Calculated properties

With r2SCAN+rVV10, we obtain for the reaction N-H* + ZrCl4 → N-ZrCl3* + HCl (first ligand exchange) on NH<sub>2</sub>-terminated α-cristobalite SiO<sub>2</sub>(101) (4.9 groups per nm²) (computational cell spanning 1.63 nm^2) (remark: the surface is metastable, as it has a lower form) an ε<sub>HOMO</sub> of the starting slab relative to the vacuum level of -5.93 eV, an E<sub>LUMO</sub> of the slab vs. vacuum (before the step) of -0.50 eV and a change in outward dipole moment per cell from the initial surface to the transition state of -1.58 e Å.
With r2SCAN+rVV10, we obtain for Cl-adsorbed Si(100) (θ = 10.2 Cl/nm², clean starting surface: p(2×2), buckled dimers) (in-plane supercell area: 1.18 nm2) (remark: a rebuilt layer, which a real surface needn't reach; this method missed its lab check on level shifts) an E<sub>HOMO</sub> of the slab (vs. vacuum level) of -6.36 eV and a LUMO level of the slab relative to vacuum of -4.75 eV.